First-principles data

## clean monoclinic HfO2(001) slab, surface Hf atom (bonded to 6 O, and to F of the adsorbate; 1.1 Å below the adsorbate-free surface's top heavy atom) beside intact adsorbed SiF4, adsorbed at a surface density of 0.95 × 10¹⁴ per cm²
HSE06 ΔSCF on r2SCAN+rVV10 geometries results
remark: its lab check passed, but had no case like this; the surface is metastable, as it has a lower form; its calibration, in a metal, may not carry over; at best metastable, as a reacted form is lower; a bond of the surface opens; less sure for a transition metal in a compound
core-level Hf 4f7/2 binding energy (from the vacuum level of the adsorbate-free surface, calibrated to one measured line): 22.39 eV